{"formula": "the gas-phase reaction PtBr4 → PtBr3 + Br", "xc": "CCSD(T)//PBE0-D3(BJ)", "remark": "not checked against measurements; a ground state's spin is unsure; the program warned about an electronic state", "DH_298 (bond dissociation enthalpy) [kJ/mol]": 135.4}